| Crystal | Symmetry | Functional | Cell volume per atom [Å³/atom] |
|---|---|---|---|
| CaCrSi2O6 | Pbca | r²SCAN+U | 12.4 |
| Na2LiNp3S6 | C2/m | DFT (r2SCAN) | 23.4 |
| ZrCoZn11 | C2/m | DFT (r2SCAN) | 14.2 |
| C28H40NiO2P2 | P-1 | r²SCAN+rVV10 | 9.1 |